PET-OMat-S (machine-learned potential) gives the neutral point defect V_In (next to 4 P) in ordered In0.8Ga0.2P0.8As0.2 in I-4m2, no. 119 (30-atom simulation cell, with respect to the elemental phases) a defect formation energy of 3.94 eV.

PET-MAD-S 1.6 (machine-learned potential) predicts that In4GaAs5 in I4/m has a C44 of 24.42 GPa, a highest phonon frequency at q = 0 for the cell used in the calculation of 166.5 cm^-1, an isotropic Poisson ratio (VRH) of 0.279, a polycrystalline longitudinal sound velocity of 4.057 km s⁻¹, a polycrystalline transverse sound velocity of 2.247 km s⁻¹ and a Debye characteristic temperature from elastic data of 265.1 K.

HISS gives a neutral Cl-on-Br antisite in a sheet of ZrBrCl (36-atom cell) (remark: doubtful) a VBM depth below vacuum of 4.47 eV.

HSE12+SOC gives the (110) surface of MoW2Nb3 in P4mm, no. 99 (thickness t = 6.8 Å) a density of states N(E) averaged over approximately E_F ± 0.2 eV of 0.778 states/eV per atom.

r²SCAN predicts that the (10-10) surface of AgSc6Te2 in P-62m, no. 189 (thickness t = 6.7 Å) has a work function of 3.31 eV.

HSE predicts that the neutral point defect Sb_In (site 4 of 4) in Ga3In4As6Sb in R3m, no. 160 (supercell of 42 atoms) has a calculated HOMO-LUMO gap of 0.000 eV, a net magnetic moment of the simulation cell (spin only) of 0.000 μ_B and a maximum atom-resolved spin moment of 0.000 μ_B.

r²SCAN gives PtPd3La4P2As2O4 in Fmm2, no. 42 a formation enthalpy of -2.12 eV per atom.

DFT-LDA gives the (001) surface of Ta5W6Mo in Immm (20.3 Å film) a density of states N(E) averaged over approximately E_F ± 0.2 eV of 0.656 states/eV per atom.

GGA-PBEsol predicts that the (001) surface of vanadium tetraphosphide in C2/m, no. 12 (thickness t = 19.5 Å) has an E_surf of 1.55 J m⁻².

rev-vdW-DF2 gives a freestanding sheet of 1T-hafnium diselenide (1 monolayer) an electron effective mass m* of 0.32 m_0.

HSE predicts that the (001) surface of In2Zr in I4_1/amd, no. 141 (thickness t = 13.6 Å) (remark: doubtful: it includes the strain energy of another functional's geometry) has an E_surf of 1.13 J m⁻².

HSE predicts that ordered MgGeP1.5Sb0.5 in C2, no. 5 has a directionally averaged hole effective mass (harmonic mean) of 0.261 m_0.

r²SCAN predicts that the (100) surface of FrLiPo in P4/nmm (12.9 Å film) has a calculated band gap of 1.71 eV.

PET-MAD-S 1.6 (machine-learned potential) predicts that the point defect Al_Pb in NbTiPb2O6 in Fm-3m, no. 225 (1 out of 8) has a substitution energy of 0.91 eV.

MS2 predicts that Y6AsPSb4 in Cmmm has a density of states N(E) averaged over approximately E_F ± 0.4 eV of 0.122 states/eV per atom.

r²SCAN predicts that the (110) surface of NiCoZr2Sb2 in I-42d, no. 122 (thickness t = 4.3 Å) has a work function of 3.86 eV.